CsRbPb2Cl6 (space group P4/mmm) by DFT-PBEsol → hole mass (harmonic mean over directions) 0.168 m_e